Calculated properties

rutile TiO2 with 1 Mg for Ti and 1 interstitial Mg in 16 formula units, lowest arrangement found, stress-free, space group Cm by PBEsol (remark: not checked against measurements; the rutile cell can't hold a distortion that may lower it) → calculated bandgap energy 2.1 eV
α-PbO2-like TiO2 with 2 Ti → Ga and 1 O vacancy per 12-formula-unit cell, lowest-energy configuration found, zero stress, space group P1 by HSE06 on r2SCAN+rVV10 geometries (remark: not checked against measurements; the α-PbO2-type cell's phonons weren't tested) → calculated bandgap energy 4.2 eV
sphalerite-type GaN with Ca and Si occupying 4.17% and 4.17% of the cation sublattice, respectively, no applied stress, one SQS realization with cell contents Ga44Ca2Si2N48 by PBEsol (remark: the same calculation in HSE06 missed its lab check) → calculated bandgap energy (counting any defect levels) 1.2 eV
wurtzite-type Al0.67Sc0.33N with calcium substituted on 2.08% and titanium on 2.08% of the cation sites, no applied stress, one SQS realization with cell contents Al30Sc16TiCaN48 by HSE06 (remark: this method missed its lab check) → calculated bandgap energy (counting any defect levels) 4.4 eV
monoclinic (P21/c) Hf0.5Zr0.5O2 with Cd on 9.38% of the cation sites and compensating vacancies on 4.69% of the O sites, stress-free, one quasi-random Zr15Hf14Cd3O61 cell by HSE06 (remark: not checked against measurements) → calculated bandgap energy (counting any defect levels) 4.7 eV
P42/nmc tetragonal ZrO2, Sr on 3.12% of cation sites, compensating O vacancies on 1.56% of O sites, coherent with the (111) plane of the polar phase at -3% biaxial strain, in its own most stable orientation, one SQS supercell (Zr31SrO63) by HSE06 on r2SCAN+rVV10 geometries (remark: not checked against measurements; the tetragonal cell is distorted, and is tetragonal only on average) → calculated bandgap energy (counting any defect levels) 5.5 eV
Sn-substituted Pca2₁ Hf0.5Zr0.5O2, 6.25% of cation sites, zero external stress, single Hf15Zr15Sn2O64 SQS cell, concerted ferroelectric switching via tetragonal geometry by HSE06 on r2SCAN+rVV10 geometries → calculated bandgap energy (at the transition state) 5.7 eV
polar o-HfO2 co-doped on the cation sublattice with Sc (3.12%) and Ta (3.12%), no applied stress, one SQS realization with cell contents Hf30ScTaO64 by HSE06 on r2SCAN+rVV10 geometries (remark: not checked against measurements) → calculated bandgap energy (counting any defect levels) 5.4 eV